{"compound": "Pb3CdSnTe5", "space_group": "R3m, No. 160", "system": "R3m-ordered, unlike-pair fraction 7%", "method": "PET-MAD-S 1.6 (machine-learned potential)", "energy relative to the R3m ordering with 29% unlike pairs [meV/atom]": 2.131}